DFT results

When an F atom (in F4S, which has no bond to the surface; bonded to S; accepting an H bond from N; one of 2 alike) of reacted SF6 (split into F4S (with no bond to the surface) and 2 × F (on Si)) on (NH2 + H)/Si(100)-(2×1) (one pair per dimer, all NH2 on one side of the row) (coverage 0.85 per nm²) is calculated with HSE06 ΔSCF on r2SCAN+rVV10 geometries (remark: not checked against measurements; other products may be lower), the ΔBE(F 1s) vs. F bonded to S in SF6(g) is -4.59 eV.